DFT results

At the LDA (SIESTA, on a learned potential's structure, single-ζ) level, a Σ13(320) grain boundary in Mo with S for its tight atom shows a specific resistance of 0.7916 fΩ m².
According to r2SCAN (CP2K, on a learned potential's structure), variant 2 of the Ru (20-23) GB has a specific resistance of 0.7124 fΩ m².
At the LDA (SIESTA, on a learned potential's structure, single-ζ) level, the second structural variant of the Σ5(210) copper grain boundary with sulfur occupying interstice 2 shows a specific resistance of 0.5843 fΩ m².
According to LDA (SIESTA, unrelaxed, minimal basis), a (20-21) Ru GB with O solute in interstitial void 1 has a specific resistance of 0.3641 fΩ m².
At the LDA (SIESTA, on a learned potential's structure, single-ζ) level, a (10-15) grain boundary in Ru with S in hole 2 shows a specific resistance of 0.777 fΩ m².
At the LDA (CP2K, on a learned potential's structure) level, a Σ19(116) grain boundary in Cu with C in hole 1 and C in hole 3 and C for its roomy atom, in a 2-fold cell shows a specific resistance of 0.4596 fΩ m².
According to LDA (SIESTA, unrelaxed, minimal basis), a Σ5(210) GB in Cu has a specific resistance of 0.1565 fΩ m².